First-principles data

compound; symmetry; functional; remark; mixing energy relative to AgCl and AgI in the Fm3̄m structure [meV per atom]
ordered AgI₀.₅Cl₀.₅; P4/mmm, #123; RPA@r2SCAN; doubtful: the cell and its end members may not have kept one structure; 26.59